- the gas-phase dissociative electron attachment e⁻ + MnI2 → MnI⁻ + I: B2GP-PLYP-D3(BJ)//ωB97X-D3(BJ) (remark: not checked against measurements) 0 K thermochemical threshold energy 1.70 eV
- the gas-phase dissociative electron attachment e⁻ + Hf(MeCp)2(OMe) → Hf(MeCp)2⁻ + OCH3: B2GP-PLYP-D3(BJ)//ωB97X-D3(BJ) (remark: not checked against measurements) 0 K thermochemical threshold energy 5.00 eV
- dissociative electron attachment to gas-phase Ni(OH)2 producing Ni(OH)⁻ and OH: r2SCAN-D4//ωB97X-D3(BJ) (remark: not checked against measurements; a ground state's spin is unsure) 0 K thermochemical threshold energy 3.05 eV
- gas-phase electron-impact dissociative ionization OsO2F + e⁻ → F⁺ + OsO2 + 2e⁻: B2GP-PLYP-D3(BJ)//ωB97X-D3(BJ) (remark: not checked against measurements) 0 K thermochemical threshold energy 22.41 eV
- gas-phase dissociative electron attachment e⁻ + MoO(Me-amd) → MoO⁻ + Me-amd, Me-amd: N,N'-dimethylacetamidinato: PBE0-D3(BJ)//ωB97X-D3(BJ) (remark: not checked against measurements; a ground state's spin is unsure) 0 K thermochemical threshold energy 3.56 eV
- gas-phase dissociative electron attachment e⁻ + Hf(CF3)(OMe)3 → Hf(CF3)(OMe)2⁻ + OCH3: r2SCAN-D4//ωB97X-D3(BJ) (remark: not checked against measurements) 0 K thermochemical threshold energy 4.63 eV
- gas-phase ion-pair formation e⁻ + InMe(OMe)2 → InMe(OMe)⁺ + OCH3⁻ + e⁻: PBE0-D3(BJ)//ωB97X-D3(BJ) (remark: not checked against measurements) 0 K thermochemical threshold energy 8.06 eV
- gas-phase ion-pair formation e⁻ + GeMe2(SiH3) → GeMe(SiH3)⁺ + CH3⁻ + e⁻: r2SCAN-D4//ωB97X-D3(BJ) (remark: not checked against measurements) 0 K thermochemical threshold energy 9.99 eV